Compound  System  Method  Remark  Result
Cl elimination from cyclo[CH(SiCl2)CHCHCHCH]* to cyclo[CH(SiCl)CHCHCHCH]* + Cl* on HfSi(210) with Si termination (axes b < c < a)  -  harmonic transition-state theory on r2SCAN+rVV10//rev-vdW-DF2  the same calculation in rev-vdW-DF2 missed its lab check on barriers  log10 of the rate constant of the forward reaction in s⁻¹ at 200 °C 11.9; log10 of the rate constant of the forward reaction in s⁻¹ at 300 °C 12.1; log10 of the rate constant of the forward reaction in s⁻¹ at 400 °C 12.2; log₁₀(k_−1/s⁻¹), reverse step, per site with θ = 1 for each reacting adsorbate, T = 300 °C 7.6
OC(O)CC(O)O(ads) → CC(O)O(ads) + CO2(ads) on Ir(100)  -  harmonic transition-state theory on rev-vdW-DF2  this method missed its lab check on barriers  log10 of the rate constant of the forward reaction in s⁻¹ at 200 °C 1.3; log10 of the rate constant of the forward reaction in s⁻¹ at 300 °C 3.5; log10 of the rate constant of the forward reaction in s⁻¹ at 400 °C 5.0; log₁₀(k_−1/s⁻¹), reverse step, per site with θ = 1 for each reacting adsorbate, T = 300 °C 5.5
CHCCHCCHO* → CHCCHCCO* + H* on Rh(100)  -  harmonic transition-state theory on optB88-vdW//rev-vdW-DF2  the same calculation in rev-vdW-DF2 missed its lab check on barriers  log10 of the rate constant of the forward reaction in s⁻¹ at 200 °C 5.7; log10 of the rate constant of the forward reaction in s⁻¹ at 300 °C 7.2; log10 of the rate constant of the forward reaction in s⁻¹ at 400 °C 8.2; log₁₀(k_−1/s⁻¹), reverse step, per site with θ = 1 for each reacting adsorbate, T = 300 °C 5.3
Langmuir–Hinshelwood step Al(CH3)3* + MoF6* → Al(CH3)3F* + MoF5* on Mo(111)  -  harmonic transition-state theory on r2SCAN+rVV10//rev-vdW-DF2  the same calculation in rev-vdW-DF2 missed its lab check on barriers; the path may rise further; a lower minimum lies just before the saddle; only an estimate, as no saddle converged; further bonds break past the saddle  log10 of the forward rate constant in s⁻¹ at 200 °C, per site at unit coverages 9.4; log10 of the forward rate constant in s⁻¹ at 300 °C, per site at unit coverages 9.6; log10 of the forward rate constant in s⁻¹ at 400 °C, per site at unit coverages 9.8
the reaction Ru(C2H5)Cp(CO)2* + O* → Ru(C2H5)(CO)2* + cyclo[CH(O)CHCHCHCH]* on Ru(10-15) precovered with 5.9 O per nm²  1.69 nm² cell  harmonic transition-state theory on rev-vdW-DF2  this method missed its lab check on clean surfaces' barriers; the layer rearranges into a higher form than its reference, and a lower one may exist; the barrier may be far too high, as the path may not begin at the reactant's lowest pose; the search may have missed a lower arrangement of the layer; a lower path, on which other bonds change too, may exist; the barrier may be too low, as DFT didn't follow the whole path; a lower path may have been missed; DFT didn't follow the whole path; may be too fast, as any rise to the separated fragments isn't counted  log10 of the forward rate constant in s⁻¹ at 200 °C, per site at unit coverages -12.1; log10 of the forward rate constant in s⁻¹ at 300 °C, per site at unit coverages -7.7; log10 of the forward rate constant in s⁻¹ at 400 °C, per site at unit coverages -4.6
dissociation of adsorbed AlH3Cl into AlH3* and Cl* on Al-terminated NiAl(100)  -  harmonic transition-state theory on r2SCAN+rVV10//rev-vdW-DF2  the same calculation in rev-vdW-DF2 missed its lab check on barriers  log10 of the rate constant of the forward reaction in s⁻¹ at 200 °C 8.6; log10 of the rate constant of the forward reaction in s⁻¹ at 300 °C 9.3; log10 of the rate constant of the forward reaction in s⁻¹ at 400 °C 9.8; log₁₀(k_−1/s⁻¹), reverse step, per site with θ = 1 for each reacting adsorbate, T = 300 °C 8.1
surface reaction Pt(CH3)F5* + H* ⟶ PtF5* + CH4* on the Pt(111) slab  -  harmonic transition-state theory on optB88-vdW//rev-vdW-DF2  the same calculation in rev-vdW-DF2 missed its lab check on barriers; the saddle is only one stage's, and another may be higher; DFT didn't follow the whole path  log10 of the forward rate constant in s⁻¹ at 200 °C, per site at unit coverages -6.2; log10 of the forward rate constant in s⁻¹ at 300 °C, per site at unit coverages -2.9; log10 of the forward rate constant in s⁻¹ at 400 °C, per site at unit coverages -0.6; log₁₀(k_−1/s⁻¹), reverse step, per site with θ = 1 for each reacting adsorbate, T = 300 °C -3.4
the reaction SiF3I* → SiF2I* + F* on Ni/Si-terminated NiSi(010) (axes b < a < c)  -  harmonic transition-state theory on optB88-vdW//rev-vdW-DF2  the same calculation in rev-vdW-DF2 missed its lab check on barriers; the path may rise further; only an estimate, as no saddle converged  log10 of the rate constant of the forward reaction in s⁻¹ at 200 °C 9.2; log10 of the rate constant of the forward reaction in s⁻¹ at 300 °C 9.7; log10 of the rate constant of the forward reaction in s⁻¹ at 400 °C 10.0; log₁₀(k_−1/s⁻¹), reverse step, per site with θ = 1 for each reacting adsorbate, T = 300 °C 1.2; log10 of the probability of reaction per surface impingement from the gas at 300 °C -2.7
the reaction CH3CH2CHC* → CH3CHCHC* + H* on Al/Cu-terminated θ-CuAl2(101)  -  harmonic transition-state theory on r2SCAN+rVV10//rev-vdW-DF2  the same calculation in rev-vdW-DF2 missed its lab check on barriers  log10 of the rate constant of the forward reaction in s⁻¹ at 200 °C 1.5; log10 of the rate constant of the forward reaction in s⁻¹ at 300 °C 3.5; log10 of the rate constant of the forward reaction in s⁻¹ at 400 °C 4.9; log₁₀(k_−1/s⁻¹), reverse step, per site with θ = 1 for each reacting adsorbate, T = 300 °C 3.8
CHCHNH* dissociation to CHCHN* + H* on the CoSi2(110) surface exposing both Co and Si  -  harmonic transition-state theory on rev-vdW-DF2  this method missed its lab check on barriers  log10 of the rate constant of the forward reaction in s⁻¹ at 200 °C -0.1; log10 of the rate constant of the forward reaction in s⁻¹ at 300 °C 2.2; log10 of the rate constant of the forward reaction in s⁻¹ at 400 °C 3.9; log₁₀(k_−1/s⁻¹), reverse step, per site with θ = 1 for each reacting adsorbate, T = 300 °C 3.1